## AlIn₃P₄ in P4̄3m, fixed AlIn₃As₄ cell
PBEsol results
hole mass (harmonic mean over directions): 0.091 m_e